gas-phase ligand exchange Rh(Me-amd)(CO)2 + Zn(C2H5)2 → Rh(C2H5)(CO)2 + Zn(Me-amd)(C2H5), Me-amd: N,N'-dimethylacetamidinate; transition-state theory with Eckart tunneling on r2SCAN-D4//ωB97X-D3(BJ) (remark: not checked against measurements; overstated, as the saddle lies below the reactants); log10 of the rate constant in cm³ molecule⁻¹ s⁻¹ (100 °C, high-pressure limit) -15.5; log10 of the rate constant in cm³ molecule⁻¹ s⁻¹ (200 °C, high-pressure limit) -15.7; log10 of the rate constant in cm³ molecule⁻¹ s⁻¹ (300 °C, high-pressure limit) -15.8; log10 of the rate constant in cm³ molecule⁻¹ s⁻¹ (400 °C, high-pressure limit) -15.9
oxygen atom transfer between IrCl₃ and N₂O to give IrOCl₃ and N₂ in the gas phase; transition-state theory with Eckart tunneling on PW6B95-D3(BJ)//ωB97X-D3(BJ) (remark: the same calculation in ωB97M-V missed its lab check on rates; needs a change of spin, so may be far slower; strong spin-orbit coupling is left out; a far lower saddle may exist); log10 of the rate constant in cm³ molecule⁻¹ s⁻¹ (100 °C, triplet path, high-pressure limit) -20.8; log10 of the rate constant in cm³ molecule⁻¹ s⁻¹ (200 °C, triplet path, high-pressure limit) -19.2; log10 of the rate constant in cm³ molecule⁻¹ s⁻¹ (300 °C, triplet path, high-pressure limit) -18.0; log10 of the rate constant in cm³ molecule⁻¹ s⁻¹ (400 °C, triplet path, high-pressure limit) -17.2
the gas-phase ligand exchange Pt(acac)2 + SiCl4 → Pt(acac)Cl + SiCl3OC(CH3)(CHC(CH3)(O)), acac: acetylacetonate; transition-state theory with Eckart tunneling on ωB97M-V//ωB97X-D3(BJ) (remark: not checked against measurements); log10 of the rate constant in cm³ molecule⁻¹ s⁻¹ (100 °C, high-pressure limit) -31.4; log10 of the rate constant in cm³ molecule⁻¹ s⁻¹ (200 °C, high-pressure limit) -28.0; log10 of the rate constant in cm³ molecule⁻¹ s⁻¹ (300 °C, high-pressure limit) -25.8; log10 of the rate constant in cm³ molecule⁻¹ s⁻¹ (400 °C, high-pressure limit) -24.2
gas-phase reaction Ga(CH₃)₂Cl + HCl → Ga(CH₃)Cl₂ + CH₄; transition-state theory with Eckart tunneling on CCSD(T)//ωB97X-D3(BJ) (remark: the same calculation in ωB97M-V missed its lab check on rates; its basis overbinds saddles with such heavy atoms, so the barrier is probably too low); log10 of the rate constant in cm³ molecule⁻¹ s⁻¹ (100 °C, high-pressure limit) -19.4; log10 of the rate constant in cm³ molecule⁻¹ s⁻¹ (200 °C, high-pressure limit) -18.1; log10 of the rate constant in cm³ molecule⁻¹ s⁻¹ (300 °C, high-pressure limit) -17.2; log10 of the rate constant in cm³ molecule⁻¹ s⁻¹ (400 °C, high-pressure limit) -16.5
gas-phase reaction between WF₆ and GeH₂ yielding the insertion product W(GeH₂F)F₅; transition-state theory with Eckart tunneling on PW6B95-D3(BJ)//ωB97X-D3(BJ) (ωB97X-V for some structures) (remark: the same calculation in ωB97M-V missed its lab check on rates; may be far slower at low pressure); log10 of the rate constant in cm³ molecule⁻¹ s⁻¹ (100 °C, high-pressure limit) -14.7; log10 of the rate constant in cm³ molecule⁻¹ s⁻¹ (200 °C, high-pressure limit) -14.2; log10 of the rate constant in cm³ molecule⁻¹ s⁻¹ (300 °C, high-pressure limit) -13.9; log10 of the rate constant in cm³ molecule⁻¹ s⁻¹ (400 °C, high-pressure limit) -13.7
homogeneous gas reaction in which Ga(C₂H₅)₃ and SiCl(CH₃)₃ swap ligands to yield Ga(C₂H₅)₂Cl and Si(CH₂CH₃)(CH₃)₃; transition-state theory with Eckart tunneling on PBE0-D3(BJ)//ωB97X-D3(BJ) (remark: not checked against measurements); log10 of the rate constant in cm³ molecule⁻¹ s⁻¹ (100 °C, high-pressure limit) -31.6; log10 of the rate constant in cm³ molecule⁻¹ s⁻¹ (200 °C, high-pressure limit) -28.3; log10 of the rate constant in cm³ molecule⁻¹ s⁻¹ (300 °C, high-pressure limit) -26.2; log10 of the rate constant in cm³ molecule⁻¹ s⁻¹ (400 °C, high-pressure limit) -24.7
the gas-phase oxidative addition Mo(EtCp)2 + H2 → MoH2(EtCp)2; transition-state theory with Eckart tunneling on PBE0-D3(BJ)//ωB97X-D3(BJ) (remark: the same calculation in ωB97M-V missed its lab check on rates; needs a change of spin, so may be far slower; may be far slower at low pressure; a path in another spin may be far faster); log10 of the rate constant in cm³ molecule⁻¹ s⁻¹ (100 °C, triplet path, high-pressure limit) -20.8; log10 of the rate constant in cm³ molecule⁻¹ s⁻¹ (200 °C, triplet path, high-pressure limit) -18.7; log10 of the rate constant in cm³ molecule⁻¹ s⁻¹ (300 °C, triplet path, high-pressure limit) -17.4; log10 of the rate constant in cm³ molecule⁻¹ s⁻¹ (400 °C, triplet path, high-pressure limit) -16.5
gas-phase reaction HfCp2Cl2 + cyclo[CH2SiH2CH2SiH2] → Hf(CH2SiH2CH2SiH2(cyclo[CHCHCHCHCH]))CpCl2, second reactant: a molecular model of a carbosilane ring of two Si; surface modeled: a low-k organosilicate; transition-state theory with Eckart tunneling on r2SCAN-D4//ωB97X-D3(BJ) (remark: not checked against measurements; another of the model's groups binds in the highest saddle, which may lie too low); log10 of the rate constant in cm³ molecule⁻¹ s⁻¹ (100 °C, high-pressure limit) -44.3; log10 of the rate constant in cm³ molecule⁻¹ s⁻¹ (200 °C, high-pressure limit) -38.3; log10 of the rate constant in cm³ molecule⁻¹ s⁻¹ (300 °C, high-pressure limit) -34.4; log10 of the rate constant in cm³ molecule⁻¹ s⁻¹ (400 °C, high-pressure limit) -31.6
the gas-phase abstraction Zn(CH3)2 + O → Zn(CH2)(CH3) + OH; transition-state theory with Eckart tunneling on PW6B95-D3(BJ)//ωB97X-D3(BJ) (remark: in ωB97M-V at 300 °C it's limited by collisions, so only an upper bound; overstated, as the saddle lies below the reactants; the pair may be trapped as a complex); log10 of the rate constant in cm³ molecule⁻¹ s⁻¹ (100 °C, high-pressure limit) -9.2; log10 of the rate constant in cm³ molecule⁻¹ s⁻¹ (200 °C, high-pressure limit) -9.2; log10 of the rate constant in cm³ molecule⁻¹ s⁻¹ (300 °C, high-pressure limit) -9.1; log10 of the rate constant in cm³ molecule⁻¹ s⁻¹ (400 °C, high-pressure limit) -9.1
the gas-phase silylation W((CH3)3CN)2(N(CH3)2)2 + Si2H6 → W((CH3)3CN)2(N(CH3)2)(SiH3) + SiH3N(CH3)2; transition-state theory with Eckart tunneling on ωB97M-V//ωB97X-D3(BJ) (remark: not checked against measurements); log10 of the rate constant in cm³ molecule⁻¹ s⁻¹ (100 °C, high-pressure limit) -28.5; log10 of the rate constant in cm³ molecule⁻¹ s⁻¹ (200 °C, high-pressure limit) -26.0; log10 of the rate constant in cm³ molecule⁻¹ s⁻¹ (300 °C, high-pressure limit) -24.4; log10 of the rate constant in cm³ molecule⁻¹ s⁻¹ (400 °C, high-pressure limit) -23.2
gas-phase reaction TaH₃(CH₃O)₂ + H₂ → TaH₄(CH₃O) + CH₃OH; transition-state theory with Eckart tunneling on ωB97M-V//ωB97X-D3(BJ) (remark: this method missed its lab check on rates); log10 of the rate constant in cm³ molecule⁻¹ s⁻¹ (100 °C, high-pressure limit) -35.1; log10 of the rate constant in cm³ molecule⁻¹ s⁻¹ (200 °C, high-pressure limit) -29.1; log10 of the rate constant in cm³ molecule⁻¹ s⁻¹ (300 °C, high-pressure limit) -25.5; log10 of the rate constant in cm³ molecule⁻¹ s⁻¹ (400 °C, high-pressure limit) -23.3
homogeneous gas reaction in which MoCl₄ and Al(C₂H₅)₃ swap ligands to yield Mo(C₂H₅)Cl₃ and Al(C₂H₅)₂Cl; transition-state theory with Eckart tunneling on PBE0-D3(BJ)//ωB97X-D3(BJ) (ωB97X-V for some structures) (remark: not checked against measurements; in ωB97M-V at 300 °C it's limited by collisions, so only an upper bound; a far lower saddle may exist; overstated, as the saddle lies below the reactants); log10 of the rate constant in cm³ molecule⁻¹ s⁻¹ (100 °C, high-pressure limit) -9.6; log10 of the rate constant in cm³ molecule⁻¹ s⁻¹ (200 °C, high-pressure limit) -9.5; log10 of the rate constant in cm³ molecule⁻¹ s⁻¹ (300 °C, high-pressure limit) -9.5; log10 of the rate constant in cm³ molecule⁻¹ s⁻¹ (400 °C, high-pressure limit) -9.5
the gas-phase protolysis GaH(CH3)2 + H2 → GaH2(CH3) + CH4; transition-state theory with Eckart tunneling on ωB97M-V//ωB97X-D3(BJ) (remark: this method missed its lab check on rates); log10 of the rate constant in cm³ molecule⁻¹ s⁻¹ (100 °C, high-pressure limit) -30.4; log10 of the rate constant in cm³ molecule⁻¹ s⁻¹ (200 °C, high-pressure limit) -26.7; log10 of the rate constant in cm³ molecule⁻¹ s⁻¹ (300 °C, high-pressure limit) -24.1; log10 of the rate constant in cm³ molecule⁻¹ s⁻¹ (400 °C, high-pressure limit) -22.3
oxygen atom transfer between RuH₂(PF₃)₃ and N₂O to give RuH₂(O)(PF₃)₃ and N₂ in the gas phase; transition-state theory with Eckart tunneling on PBE0-D3(BJ)//ωB97X-D3(BJ) (remark: the same calculation in ωB97M-V missed its lab check on rates; needs a change of spin, so may be far slower; a far lower saddle may exist); log10 of the rate constant in cm³ molecule⁻¹ s⁻¹ (100 °C, singlet path, high-pressure limit) -33.2; log10 of the rate constant in cm³ molecule⁻¹ s⁻¹ (200 °C, singlet path, high-pressure limit) -29.0; log10 of the rate constant in cm³ molecule⁻¹ s⁻¹ (300 °C, singlet path, high-pressure limit) -26.1; log10 of the rate constant in cm³ molecule⁻¹ s⁻¹ (400 °C, singlet path, high-pressure limit) -24.1
the gas-phase protolysis W(NH2)Cl5 + NH3 → W(NH2)2Cl4 + HCl; transition-state theory with Eckart tunneling on PW6B95-D3(BJ)//ωB97X-D3(BJ) (remark: the same calculation in ωB97M-V missed its lab check on rates); log10 of the rate constant in cm³ molecule⁻¹ s⁻¹ (100 °C, high-pressure limit) -19.9; log10 of the rate constant in cm³ molecule⁻¹ s⁻¹ (200 °C, high-pressure limit) -18.7; log10 of the rate constant in cm³ molecule⁻¹ s⁻¹ (300 °C, high-pressure limit) -17.9; log10 of the rate constant in cm³ molecule⁻¹ s⁻¹ (400 °C, high-pressure limit) -17.3
protonolysis reaction MoF₅ + (CH₃)₃CNH₂ → Mo((CH₃)₃CNH)F₄ + HF in the gas phase; transition-state theory with Eckart tunneling on ωB97M-V//ωB97X-D3(BJ) (remark: this method missed its lab check on rates; overstated, as the saddle lies below the reactants); log10 of the rate constant in cm³ molecule⁻¹ s⁻¹ (100 °C, high-pressure limit) -14.2; log10 of the rate constant in cm³ molecule⁻¹ s⁻¹ (200 °C, high-pressure limit) -14.5; log10 of the rate constant in cm³ molecule⁻¹ s⁻¹ (300 °C, high-pressure limit) -14.6; log10 of the rate constant in cm³ molecule⁻¹ s⁻¹ (400 °C, high-pressure limit) -14.7